Simulation summary

Compound & Symmetry & System & Method & Result \\
\hline
ordered Ta1.5Nb0.5O5 & Amm2, #38 & neutral vacant O site (site 1 of 6), 28-atom supercell, elemental reference states & DFT-PBE & formation energy E_f 6.02 eV \\
ordered Mg0.375Zn0.25Cd0.375S & Pm, #6 & - & PET-OMAD-S+D3(BJ) (machine-learned potential) & compression modulus 66 GPa \\